DFT (PBEsol) run on IrNiSi4 in R-3m, rhombohedral, under 2.5 GPa pressure finished: D(E) averaged from about 0.2 eV below to about 0.2 eV above EF = 0.213 states/eV per atom
TPSS run on Hf3S2Se3Te in P3m1 (remark: doubtful) finished: D(E) averaged from about 0.2 eV below to about 0.2 eV above EF = 0.134 states/eV per atom
DFT (PBE) run on Al2Au in I4/mcm, +0.75% biaxial strain in the (110) plane finished: D(E) averaged from about 0.2 eV below to about 0.2 eV above EF = 0.356 states/eV per atom
r2SCAN+SOC run on ZnTiAg2 in Fm-3m, on the lattice of ZnTiPt2 finished: D(E) averaged from about 0.2 eV below to about 0.2 eV above EF = 0.430 states/eV per atom, ⟨vF⟩ = 4.566 10⁵ m/s
DFT (PBE) run on Ni3Sn2Bi2 in Cm, monoclinic, under uniaxial strain of -2% in the [100] direction finished: D(E) averaged from about 0.2 eV below to about 0.2 eV above EF = 0.508 states/eV per atom, strain energy Es = 2.733 meV per atom, uniaxial stress (tension positive) = -2.100 GPa
LAK run on Ag5CuSb2 in Pm finished: D(E) averaged from about 0.2 eV below to about 0.2 eV above EF = 0.157 states/eV per atom
LAK run on ScCd2 in Fd-3m, on the lattice of ScAl2 finished: D(E) averaged from about 0.2 eV below to about 0.2 eV above EF = 0.867 states/eV per atom
DFT (r2SCAN) run on Hf2ZrMoN4 in P4mm, tetragonal finished: D(E) averaged from about 0.2 eV below to about 0.2 eV above EF = 0.418 states/eV per atom
DFT (PBE) run on PtAg in P-6m2, hexagonal, under uniaxial strain of +0.75% in the [0001] direction finished: D(E) averaged from about 0.2 eV below to about 0.2 eV above EF = 0.385 states/eV per atom, ⟨vF⟩ = 8.851 10⁵ m/s
DFT (PBEsol) run on NbWS2Se2, sheet, in-plane εxx = εyy = +1.5% finished: D(E) averaged from about 0.2 eV below to about 0.2 eV above EF = 0.489 states/eV per atom, strain energy Es = 5.913 meV per atom, average in-plane stress σ2D (+ tensile, − compressive) = 2.134 N/m
DFT (PBEsol) run on NbSiC2 in R3m finished: D(E) averaged from about 0.2 eV below to about 0.2 eV above EF = 0.470 states/eV per atom, ⟨vF⟩ = 3.320 10⁵ m/s
RPBE run on ZrTiSi2 in Pmn21 finished: D(E) averaged from about 0.2 eV below to about 0.2 eV above EF = 0.297 states/eV per atom
DFT (LDA) run on TaSi in Cmmm, orthorhombic finished: D(E) averaged from about 0.2 eV below to about 0.2 eV above EF = 0.413 states/eV per atom, ⟨vF⟩ = 8.339 10⁵ m/s
DFT (PBEsol) run on Zr2Ta3C5 in R-3m, rhombohedral, (0001) biaxial strain, ε = -3.6% finished: D(E) averaged from about 0.2 eV below to about 0.2 eV above EF = 0.264 states/eV per atom, strain energy Es = 60.55 meV per atom, average in-plane stress (tensile positive) = -24.10 GPa
DFT (PBE) run on ZrCuGa2 in P4/nmm, tetragonal, fixed ZrCuSi2 cell finished: D(E) averaged from about 0.2 eV below to about 0.2 eV above EF = 0.513 states/eV per atom
DFT (PBE) run on TiTaAl2 in Pmmm, orthorhombic, under 3 GPa pressure finished: D(E) averaged from about 0.2 eV below to about 0.2 eV above EF = 0.641 states/eV per atom